{"formula": "iPrOH adsorbed on hydroxylated rutile SnO2(110), with 4.7 terminal OH and 4.7 bridging OH per nm²", "case": "undissociated, 0.78 molecules/nm²", "xc": "ωB97M-V//r2SCAN+rVV10", "remark": "not checked against measurements; depends on the slab's thickness", "E_ads (negative for stable adsorption) [eV]": -0.76}
{"formula": "clean ruthenium (0001) surface", "case": "RuO4 adsorbed on a full inhibitor layer of hexanethiol (bound by HexSH → C6H13S* + ½ H2; 5.7 per nm²), supercell area 1.57 nm², p_gas = 10 Pa", "xc": "transition-state theory on r2SCAN+rVV10", "remark": "not checked against measurements; each molecule is taken to wait as the bound ion; the adsorbed precursor is ionized, so this holds only at about one per cell; with estimated vibrations", "log10 θ_mol,eq (fractional, non-reactive) at 250 °C": -1.5}
{"formula": "aqueous cleavage of the Si-O bond of Si(OH)3-OAl(OH)3⁻ (a cluster model of a silicate of Al) by HF with H3O⁺", "case": "3 additional explicit water molecules, 1 M preassociated etchant, associative pathway", "xc": "ωB97M-V/SMD//B3LYP-D4", "remark": "this method missed its lab check; includes the metal's uptake of water; the metal may hold too few waters; forms with a further bridge, which can be much lower, were left out", "ΔE(IM3, adduct) relative to separated reactants [kJ mol⁻¹]": -83.0, "electronic energy of TS4 (H transfer) relative to the separated reactants [kJ mol⁻¹]": -81.7, "electronic energy of INT4 (adduct) relative to the separated reactants [kJ mol⁻¹]": -112.9, "relative electronic energy of the Si–O bond-breaking transition state TS5 (separated reactants as zero) [kJ mol⁻¹]": -97.6, "electronic energy of the product complex relative to the isolated reactants [kJ mol⁻¹]": -101.0}
{"formula": "gas-phase DEA reaction MoHCl2 + e⁻ → MoHCl + Cl⁻", "xc": "PBE0-D3(BJ)//ωB97X-D3(BJ)", "remark": "not checked against measurements", "thermodynamic energy threshold E_thr at 0 K [eV]": 0.40}
{"formula": "monoclinic HfO2(-111) hydroxylated to 2.3 bridged and 2.3 terminal OH groups/nm²", "case": "F atom (bonded to C; F-C 1.31 Å) of intact adsorbed hexafluorobutadiene, surface concentration Γ = 0.76 nm⁻²", "xc": "PBEsol ΔSCF on r2SCAN+rVV10 geometries", "remark": "its lab check passed, but had no case like this; a bond of the surface opens", "F 1s binding energy (referenced to the vacuum level of the adsorbate-free surface, calibrated to one measured line) [eV]": 693.26}
{"formula": "adsorbate-free Ir(111)", "case": "Si atom (in H3NSi3; bonded to H and N, and to 2 Ir of the surface; one of 2 alike) of reacted trisilylamine (split into H3NSi3 (on Ir) and 6 × H (on Ir)), surface concentration Γ = 0.98 nm⁻²", "xc": "r2SCAN+rVV10", "remark": "other products may be lower", "Si-H bond distance [Å]": 1.48, "Si-N bond distance [Å]": 1.81, "shortest Si–Ir bond length to the surface [Å]": 2.31, "largest Si(adsorbate)–Ir(surface) bond distance [Å]": 2.35, "height relative to the topmost heavy atom of the surface before adsorption [Å]": 1.9}
{"formula": "gas-phase dissociative electron attachment e⁻ + BCl2(Me-amd) → BCl2 + Me-amd⁻", "case": "Me-amd: N,N'-dimethylacetamidinato", "xc": "ωB97M-V//ωB97X-D3(BJ)", "remark": "not checked against measurements", "thermodynamic energy threshold E_thr at 0 K [eV]": 3.73}
{"formula": "Pca2₁ Hf0.5Zr0.5O2 with Gd on 12.5% and Ta on 12.5% of the cation sites", "case": "no applied stress, Hf12Zr12Gd4Ta4O64 quasirandom supercell (one configuration), homogeneous reversal via polar-spacer layer interchange", "xc": "HSE06 on r2SCAN+rVV10 geometries", "remark": "another path to the same state is lower; 4f levels left out", "calculated band gap (at the transition state) [eV]": 5.7}
{"formula": "gas-phase dissociative electron attachment e⁻ + GeMe3(tBu) → GeMe3 + tBu⁻", "xc": "B2GP-PLYP-D3(BJ)//ωB97X-D3(BJ)", "remark": "not checked against measurements", "thermodynamic energy threshold E_thr at 0 K [eV]": 3.25}
{"formula": "reaction cyclo[CH(SiH)CHCHCHCH]* → cyclo[CH(Si)CHCHCHCH]* + H* on Si-terminated C49-TiSi2(021) (axes a < c < b)", "xc": "optB88-vdW//rev-vdW-DF2", "remark": "the same calculation in rev-vdW-DF2 missed its lab check", "forward activation barrier from the adsorbed reactant [eV]": 0.67}
{"formula": "BeO", "sg": "P63mc, #186", "case": "I_2 stacking fault on (0001), ε_xx = ε_yy = −2%, with x and y in the plane", "xc": "PBEsol on r2SCAN geometries", "remark": "not checked against measurements", "planar fault energy [mJ/m²]": 50.4}
{"formula": "the aqueous cleavage of the Si-N bond of Si(NH2)2-NH in the ring Si(NH2)2NH(SiH2NH) (a cluster model of silicon nitride) by HF", "case": "3 further explicit waters, etchant at 1 mol/L, associative path", "xc": "DLPNO-CCSD(T)/CBS//B3LYP-D4 plus ωB97M-V/SMD solvation", "remark": "this method missed its lab check; probably overstates the barrier, as another protonated group would leave first; ωB97M-V's Si-N barriers are far below those from measured etch rates", "ΔG‡ at 25 °C (maximum rise in G from the reactants or any prior minimum) [kJ mol⁻¹]": 25.5, "log10 of the pseudo-first-order Eyring rate constant per bond in s⁻¹ at 25 °C and 1 mol/L etchant": 8.3}